Ga3 O7 Sb1 in R-3c
functional: r²SCAN
calculated band-gap energy: 2.3 eV

Cs3 F7 Pb2 in Pnma
functional: r²SCAN
low-frequency dielectric constant: 12

Cd1 K1 P1 in Pnma
functional: HSE06+D3
calculated band-gap energy: 1.3 eV

Br3 In1 K2 in I4/mmm
functional: vdW-DF-cx
volume: 35 Å^3/atom